Relaxed structures from a DFT study of the step Si-H* + MoOCl4 → Si-MoOCl3* + HCl on Si(100)-(2×1), with one H on each dimer atom

They can include metastable forms, forms that only their symmetry keeps from distorting, and reference structures, such as a clean host or a free molecule. Many lattices were held, and may come from another functional. Learned potentials proposed many of the starting structures, and made any amorphous part.

A slab (3 Cl, 23 H, 1 Mo, 1 O and 56 Si atoms), relaxed in r2SCAN+rVV10 with the first 32 atoms held:
84
Lattice="10.8715 0 0 0 10.8715 0 0 0 23" pbc="T T F"
H 0.806 0.806 4.755
H 6.239 0.804 4.75
H 1.912 1.912 4.755
H 7.35 1.914 4.75
H 3.524 3.524 4.755
H 8.957 3.522 4.75
H 4.63 4.63 4.755
H 10.068 4.632 4.75
H 0.804 6.239 4.75
H 6.242 6.242 4.755
H 7.348 7.348 4.755
H 1.914 7.35 4.75
H 3.522 8.957 4.75
H 8.959 8.959 4.755
H 4.632 10.068 4.75
H 10.066 10.066 4.755
Si 0 0 5.678
Si 5.436 0 5.678
Si 2.718 2.718 5.678
Si 8.154 2.718 5.678
Si 0 5.436 5.678
Si 5.436 5.436 5.678
Si 2.718 8.154 5.678
Si 8.154 8.154 5.678
Si 4.077 1.359 7.037
Si 9.513 1.359 7.037
Si 1.359 4.077 7.037
Si 6.795 4.077 7.037
Si 4.077 6.795 7.037
Si 9.513 6.795 7.037
Si 1.359 9.513 7.037
Si 6.795 9.513 7.037
Si 8.131 0.022 8.397
Si 5.462 2.691 8.393
Si 10.846 2.744 8.396
Si 8.176 5.413 8.393
Si 2.694 5.458 8.395
Si 0.02 8.132 8.394
Si 5.414 8.177 8.397
Si 2.743 10.849 8.395
Si 1.358 1.359 9.662
Si 4.079 4.073 9.659
Si 6.797 6.793 9.666
Si 9.51 9.511 9.669
Si 6.8 1.362 9.836
Si 9.505 4.077 9.833
Si 1.353 6.795 9.828
Si 4.083 9.518 9.835
Si 10.866 0.006 10.98
Si 2.723 2.713 10.974
Si 5.439 5.426 10.975
Si 8.156 8.15 10.987
Si 10.86 5.44 11.242
Si 2.713 8.158 11.229
Si 5.45 0.003 11.254
Si 8.152 2.721 11.254
Si 4.151 6.719 12.442
Si 9.587 1.28 12.481
Si 4.004 1.439 12.476
Si 1.433 3.997 12.452
Si 6.708 4.154 12.489
Si 9.427 6.874 12.491
Si 6.888 9.432 12.485
Si 1.276 9.592 12.462
Si 2.218 0.5 13.69
Si 0.527 2.205 13.691
Si 4.903 3.24 13.705
Si 3.211 4.942 13.674
Si 7.626 5.949 13.714
Si 5.921 7.648 13.693
Si 10.368 8.669 13.709
Si 8.669 10.384 13.747
H 2.593 0.117 15.081
H 0.197 2.597 15.088
H 5.224 2.883 15.111
H 2.823 5.334 15.06
H 8 5.567 15.105
H 5.462 8.015 15.06
H 10.808 8.277 15.076
Cl 8.094 2.247 15.344
O 5.894 0.088 15.642
Mo 7.514 0.113 16.028
Cl 8.022 8.754 16.332
Cl 8.11 0.602 18.182

A slab (3 Cl, 23 H, 1 Mo, 1 O and 56 Si atoms), relaxed in rev-vdW-DF2 with the first 32 atoms held:
84
Lattice="10.8715 0 0 0 10.8715 0 0 0 23" pbc="T T F"
H 0.806 0.806 4.755
H 6.239 0.804 4.75
H 1.912 1.912 4.755
H 7.35 1.914 4.75
H 3.524 3.524 4.755
H 8.957 3.522 4.75
H 4.63 4.63 4.755
H 10.068 4.632 4.75
H 0.804 6.239 4.75
H 6.242 6.242 4.755
H 7.348 7.348 4.755
H 1.914 7.35 4.75
H 3.522 8.957 4.75
H 8.959 8.959 4.755
H 4.632 10.068 4.75
H 10.066 10.066 4.755
Si 0 0 5.678
Si 5.436 0 5.678
Si 2.718 2.718 5.678
Si 8.154 2.718 5.678
Si 0 5.436 5.678
Si 5.436 5.436 5.678
Si 2.718 8.154 5.678
Si 8.154 8.154 5.678
Si 4.077 1.359 7.037
Si 9.513 1.359 7.037
Si 1.359 4.077 7.037
Si 6.795 4.077 7.037
Si 4.077 6.795 7.037
Si 9.513 6.795 7.037
Si 1.359 9.513 7.037
Si 6.795 9.513 7.037
Si 8.131 0.022 8.408
Si 5.462 2.69 8.404
Si 10.847 2.743 8.408
Si 8.176 5.413 8.404
Si 2.694 5.458 8.406
Si 0.02 8.132 8.405
Si 5.414 8.177 8.408
Si 2.743 10.849 8.406
Si 1.358 1.359 9.684
Si 4.079 4.071 9.68
Si 6.797 6.792 9.688
Si 9.511 9.512 9.691
Si 1.352 6.794 9.847
Si 6.8 1.361 9.856
Si 9.504 4.077 9.853
Si 4.084 9.519 9.854
Si 10.866 0.006 11.013
Si 2.724 2.712 11.007
Si 5.44 5.425 11.006
Si 8.156 8.149 11.02
Si 5.45 0.002 11.283
Si 8.151 2.72 11.282
Si 10.859 5.438 11.269
Si 2.713 8.159 11.254
Si 9.584 1.281 12.523
Si 4.006 1.436 12.518
Si 1.43 3.998 12.492
Si 6.709 4.151 12.529
Si 4.149 6.721 12.479
Si 9.429 6.87 12.532
Si 6.888 9.433 12.525
Si 1.279 9.589 12.502
Si 2.222 0.495 13.745
Si 0.524 2.207 13.744
Si 3.205 4.949 13.725
Si 5.916 7.65 13.744
Si 4.902 3.241 13.757
Si 7.628 5.945 13.765
Si 10.373 8.663 13.76
Si 8.667 10.385 13.801
H 2.604 0.104 15.145
H 2.809 5.35 15.12
H 5.445 8.021 15.12
H 10.824 8.263 15.136
H 0.191 2.609 15.151
H 5.226 2.881 15.176
H 8.009 5.555 15.166
Cl 8.09 2.249 15.365
O 5.873 0.09 15.681
Mo 7.504 0.121 16.078
Cl 8.025 8.759 16.371
Cl 8.115 0.62 18.231

A slab (3 Cl, 23 H, 1 Mo, 1 O and 56 Si atoms), relaxed in PBEsol with the first 32 atoms held:
84
Lattice="10.8715 0 0 0 10.8715 0 0 0 23" pbc="T T F"
H 0.806 0.806 4.755
H 6.239 0.804 4.75
H 1.912 1.912 4.755
H 7.35 1.914 4.75
H 3.524 3.524 4.755
H 8.957 3.522 4.75
H 4.63 4.63 4.755
H 10.068 4.632 4.75
H 0.804 6.239 4.75
H 6.242 6.242 4.755
H 7.348 7.348 4.755
H 1.914 7.35 4.75
H 3.522 8.957 4.75
H 8.959 8.959 4.755
H 4.632 10.068 4.75
H 10.066 10.066 4.755
Si 0 0 5.678
Si 5.436 0 5.678
Si 2.718 2.718 5.678
Si 8.154 2.718 5.678
Si 0 5.436 5.678
Si 5.436 5.436 5.678
Si 2.718 8.154 5.678
Si 8.154 8.154 5.678
Si 4.077 1.359 7.037
Si 9.513 1.359 7.037
Si 1.359 4.077 7.037
Si 6.795 4.077 7.037
Si 4.077 6.795 7.037
Si 9.513 6.795 7.037
Si 1.359 9.513 7.037
Si 6.795 9.513 7.037
Si 8.129 0.024 8.395
Si 5.463 2.69 8.392
Si 10.845 2.745 8.395
Si 8.178 5.412 8.393
Si 2.692 5.46 8.393
Si 0.022 8.132 8.393
Si 5.411 8.179 8.396
Si 2.743 10.848 8.396
Si 1.354 1.359 9.663
Si 4.079 4.074 9.655
Si 6.796 6.795 9.663
Si 9.512 9.514 9.665
Si 6.8 1.361 9.835
Si 9.507 4.078 9.833
Si 1.356 6.796 9.828
Si 4.082 9.517 9.837
Si 10.86 0.009 10.985
Si 2.723 2.715 10.972
Si 5.439 5.429 10.973
Si 8.159 8.151 10.984
Si 5.451 0 11.246
Si 8.154 2.72 11.245
Si 10.866 5.439 11.235
Si 2.712 8.158 11.229
Si 4.152 6.72 12.445
Si 9.576 1.282 12.49
Si 4.005 1.436 12.467
Si 1.436 4 12.451
Si 6.713 4.153 12.477
Si 9.433 6.872 12.482
Si 6.89 9.434 12.481
Si 1.274 9.592 12.461
Si 2.213 0.506 13.678
Si 0.526 2.206 13.678
Si 4.91 3.237 13.689
Si 3.221 4.935 13.669
Si 7.63 5.949 13.695
Si 5.93 7.644 13.682
Si 10.362 8.669 13.7
Si 8.664 10.38 13.753
H 2.589 0.129 15.086
H 0.192 2.596 15.092
H 5.252 2.87 15.106
H 2.836 5.321 15.073
H 8 5.564 15.103
H 5.49 8.012 15.072
H 10.807 8.274 15.08
Cl 8.109 2.173 15.319
O 5.914 0.05 15.738
Mo 7.553 0.076 16.057
Cl 8.072 8.725 16.25
Cl 8.231 0.527 18.18
